First-principles data

the product complex for the gas-phase ligand-exchange reaction TiHF$_{3}$ + AlH$_{3}$ → TiH$_{2}$F$_{2}$ + AlH$_{2}$F (S = 0) was studied in ωB97X-D3(BJ), where its Ti-F distance (bond that the reaction breaks) equals 2.00 Å, its Ti-F Mayer bond order (bond that the reaction breaks) equals 0.38, its Al-H distance (bond that the reaction breaks) equals 3.90 Å, its Al-H Mayer bond order (bond that the reaction breaks) equals 0.00, its Ti-H distance (bond that the reaction forms) equals 1.65 Å and its Ti-H Mayer bond order (bond that the reaction forms) equals 0.95.
the product complex for the gas-phase ligand-exchange reaction TiF$_{4}$ + Ga(CH$_{3}$)$_{3}$ → Ti(CH$_{3}$)F$_{3}$ + Ga(CH$_{3}$)$_{2}$F (S = 0) was studied in ωB97X-D3(BJ), where its Ti-F distance (bond that the reaction breaks) equals 2.01 Å, its Ti-F Mayer bond order (bond that the reaction breaks) equals 0.45, its Ga-C distance (bond that the reaction breaks) equals 4.11 Å, its Ga-C Mayer bond order (bond that the reaction breaks) equals 0.00, its Ti-C distance (bond that the reaction forms) equals 2.03 Å and its Ti-C Mayer bond order (bond that the reaction forms) equals 1.19.